First-principles data

When SrRhN (P42/mmc) is calculated with DFT (r2SCAN), the colour parameter L* is 69, the colour parameter a* is 15, the b* coordinate in CIELAB colour space is -4 and the metric chroma C*ab is 16.
We ran DFT (r2SCAN) on CaMg4Zn2 (R-3m) and found that its colour parameter L* is 89, its colour parameter a* is 0.00, its b* coordinate in CIELAB colour space is 3 and its metric chroma C*ab is 3.
We ran DFT (r2SCAN) on PdPt6Ge (No. 69) and found that its colour parameter L* is 86, its colour parameter a* is 0.00, its b* coordinate in CIELAB colour space is 5 and its metric chroma C*ab is 5.
When Mg2Ag2Ga3 (No. 12) is calculated with DFT (r2SCAN), the colour parameter L* is 88, the colour parameter a* is 1, the b* coordinate in CIELAB colour space is -1 and the metric chroma C*ab is 1.
We ran DFT (r2SCAN) on ScGaGe (No. 63) and found that its colour parameter L* is 80, its colour parameter a* is -1, its b* coordinate in CIELAB colour space is 1 and its metric chroma C*ab is 2.
We ran DFT (r2SCAN) on Sc6PtSb2 (No. 189) and found that its colour parameter L* is 69, its colour parameter a* is 5, its b* coordinate in CIELAB colour space is 3 and its metric chroma C*ab is 6.
We ran DFT (r2SCAN) on Pd3CuAu12 (No. 123) and found that its colour parameter L* is 79, its colour parameter a* is 5, its b* coordinate in CIELAB colour space is 2 and its metric chroma C*ab is 5.
When Sr4Zn3Si (No. 25) is calculated with DFT (r2SCAN), the colour parameter L* is 74, the colour parameter a* is 4, the b* coordinate in CIELAB colour space is 4 and the metric chroma C*ab is 5.
We ran DFT (r2SCAN) on Sr2Mg7 (R-3m) and found that its colour parameter L* is 89, its colour parameter a* is -2, its b* coordinate in CIELAB colour space is 3 and its metric chroma C*ab is 3.
When ZrPd5Au6 (No. 71) is calculated with DFT (r2SCAN), the colour parameter L* is 80, the colour parameter a* is 2, the b* coordinate in CIELAB colour space is 0.00 and the metric chroma C*ab is 2.
When MgZrZn2 (P4/mmm) is calculated with DFT (r2SCAN), the colour parameter L* is 75, the colour parameter a* is 2, the b* coordinate in CIELAB colour space is -4 and the metric chroma C*ab is 5.
When La3Ni2Al7 (No. 166) is calculated with DFT (r2SCAN), the colour parameter L* is 82, the colour parameter a* is -2, the b* coordinate in CIELAB colour space is 1 and the metric chroma C*ab is 2.
When CaYPd5As2 (No. 123) is calculated with DFT (r2SCAN), the colour parameter L* is 80, the colour parameter a* is -1, the b* coordinate in CIELAB colour space is 8 and the metric chroma C*ab is 8.
We ran DFT (r2SCAN) on LaRh4Zn8 (No. 139) and found that its colour parameter L* is 76, its colour parameter a* is 1, its b* coordinate in CIELAB colour space is 0.00 and its metric chroma C*ab is 1.
We ran DFT (r2SCAN) on HfCuAu (I4mm) and found that its colour parameter L* is 76, its colour parameter a* is -4, its b* coordinate in CIELAB colour space is 1 and its metric chroma C*ab is 4.
When Ca3Ga2Al4 (No. 12) is calculated with DFT (r2SCAN), the colour parameter L* is 81, the colour parameter a* is 0.00, the b* coordinate in CIELAB colour space is 0.00 and the metric chroma C*ab is 0.00.
We ran DFT (r2SCAN) on Ca2ZnGe2 (C2/m) and found that its colour parameter L* is 76, its colour parameter a* is 2, its b* coordinate in CIELAB colour space is -4 and its metric chroma C*ab is 4.
When Ca3Pd3Zn (No. 63) is calculated with DFT (r2SCAN), the colour parameter L* is 77, the colour parameter a* is 2, the b* coordinate in CIELAB colour space is 9 and the metric chroma C*ab is 9.
When Sr4Ag (No. 221) is calculated with DFT (r2SCAN), the colour parameter L* is 87, the colour parameter a* is -1, the b* coordinate in CIELAB colour space is 13 and the metric chroma C*ab is 13.
We ran DFT (r2SCAN) on Sr3Au6Sn2Si (No. 164) and found that its colour parameter L* is 75, its colour parameter a* is 5, its b* coordinate in CIELAB colour space is -7 and its metric chroma C*ab is 8.
We ran DFT (r2SCAN) on YPd8 (No. 139) and found that its colour parameter L* is 80, its colour parameter a* is 1, its b* coordinate in CIELAB colour space is 9 and its metric chroma C*ab is 9.
When Zr2O (No. 149) is calculated with DFT (r2SCAN), the colour parameter L* is 77, the colour parameter a* is 0.00, the b* coordinate in CIELAB colour space is 2 and the metric chroma C*ab is 2.
We ran DFT (r2SCAN) on Au2HfIn (No. 225) and found that its colour parameter L* is 82, its colour parameter a* is 1, its b* coordinate in CIELAB colour space is 8 and its metric chroma C*ab is 8.
When MgAu11 (No. 65) is calculated with DFT (r2SCAN), the colour parameter L* is 86, the colour parameter a* is 11, the b* coordinate in CIELAB colour space is 26 and the metric chroma C*ab is 28.